GGA-PBEsol run on Sr₂AuCu₃Sn₄ (P-4m2), neutral tin vacancy (V_Sn) (site 1 of 3), supercell size: 30 atoms, reference: pure elements finished: ΔEf = 1.47 eV
SevenNet-0 (machine-learned potential) run on Sr₃Pt₄Al₄ (I-42m), neutral aluminum on the platinum site (Al_Pt), supercell size: 33 atoms, reference: pure elements finished: ΔEf = 1.70 eV
BLYP run on MgLaNO (Pmc2₁), neutral nitrogen vacancy (V_N), supercell size: 32 atoms, reference: pure elements (remark: doubtful: it includes the strain energy of another functional's geometry) finished: ΔEf = 2.84 eV
r²SCAN run on Mg₅PdAl (P4/mmm), neutral aluminum vacancy (V_Al), supercell size: 56 atoms, reference: pure elements (remark: doubtful) finished: ΔEf = 0.94 eV
AM05 run on RuIr3 (P4/mmm), neutral Ir vacancy (next to 12 Ir), 32-atom cell, Ir-rich (remark: doubtful: it includes the strain energy of another functional's geometry) finished: ΔEf = 2.16 eV
SevenNet-l3i5 (machine-learned potential) run on ScZr₁₂Al₃ (P4/mmm), neutral aluminum on the zirconium site (Al_Zr) (site 2 of 5), supercell size: 32 atoms, reference: pure elements finished: ΔEf = -0.41 eV
r²SCAN run on Ga₇P₃As₄ (Imm2), neutral arsenic vacancy (V_As) (site 2 of 4), supercell size: 28 atoms, reference: pure elements finished: ΔEf = 3.44 eV
optB88-vdW run on Ba3As2P (P-62m), neutral H interstitial, 36-atom cell, from the pure elements (remark: doubtful: it includes the strain energy of another functional's geometry) finished: ΔEf = 0.38 eV